Simulation summary

Mn4Pt2Zn2C (#123); r2SCAN; E_form: -0.32 eV atom⁻¹